When orthorhombic scandium monosilicide in No. 62 is calculated with DFT (r2SCAN), the ΔH_f is -0.9 eV per atom. When a (211) slab of cubic TaCr2 in No. 227 (spin-unpolarized) is calculated with DFT-LDA, the E_vac − E_F is 4.5 eV. When trigonal trisilicon tetranitride in No. 143 is calculated with DFT (r2SCAN), the ΔH_f is -1.3 eV per atom. As measured, Si3N4 (β, P63) has a formation enthalpy of -852 kJ/mol. We ran DFT (r2SCAN) on orthorhombic TlCu3Sc2S5 in No. 63 and found that its ΔH_f is -1.2 eV per atom. We ran hybrid DFT (HSE06) on orthorhombic LaBiO2S in No. 63 and found that its net magnetic moment μ is 0.0 μB per atom. When PdAu2Be3 in P-3m1 is calculated with DFT (r2SCAN), the volume per atom is 12 Å³ per atom. We ran revTPSS on orthorhombic Zr6ReOs2 in No. 63 and found that its volumetric mass density is 10.87 g/cm^3 and its Fermi-level density of states is 0.77 per eV per atom. When monoclinic In3O3F2 in No. 12 is calculated with hybrid DFT (HSE06), the volume per atom is 17 Å³ per atom. We ran DFT (r2SCAN) on monoclinic lanthanum orthotantalate in No. 15 and found that its volumetric mass density is 7.69 g/cm^3 and its cohesive energy E_c is 7.39 eV per atom. When Gd2Mn2O7 in Fd-3m is calculated with DFT (r2SCAN), the bulk modulus B_0 is 207 GPa. When monoclinic Cu4MgNb2Te8 in No. 5 is calculated with DFT (r2SCAN), the volume per atom is 30 Å³ per atom. When hexagonal MoTcSi in No. 189 is calculated with r2SCAN, harmonic, the minimum optical phonon frequency at q = 0 (r2SCAN, imaginary given as negative) is 35 cm-1, the max. phonon frequency at q = 0 (r2SCAN, without NAC) is 422 cm-1, the min. cell-doubling phonon freq. (r2SCAN, imaginary as negative) is -111 cm-1, the frequency of the leading phonon instability in r²SCAN (negative, 0 if no mode is unstable) is -111 cm-1 and the highest r2SCAN phonon frequency is 463 cm-1. When rhombohedral Li3Pb2Lu3Te8 in No. 166 is calculated with r2SCAN+rVV10, the bulk modulus B_0 is 38 GPa. When cubic ZnBe3Se4 in No. 215 is calculated with Boltzmann equation in r2SCAN, the r2SCAN BTE coherent share of κ_lat at room temperature is 0.65 %, the ratio of κ_L in the most conductive direction to that in the least conductive at room temperature (Boltzmann transport, r²SCAN) is 1.00, the lattice thermal conductivity along the least conductive direction at room temperature (BTE, r2SCAN) is 28.71 W/m·K, the mean fractional phonon linewidth at room temperature from r²SCAN Boltzmann transport calculations is 0.50 %, the average lattice thermal conductivity at room temperature from the Boltzmann transport equation with r2SCAN is 28.71 W/m·K and the r²SCAN κ_l,avg at room temperature and grain size d = 20 nm is 5.2 W/m·K. When Ca9In3O2 in P-3m1 is calculated with DFT (r2SCAN) (remark: the magnetic order is undecided), the net magnetic moment μ is 0.0 μB per atom. When rhombohedral GaCrO3 in No. 161 is calculated with DFT (r2SCAN), the bulk modulus B_0 is 235 GPa.